Formula	Symmetry	System	Method	Remark	Total magnetic moment per atom [μB per atom]
Ni2PtF8	C2/m	(001) surface, 4.2 Å film	HSE06	not the ground state	0.4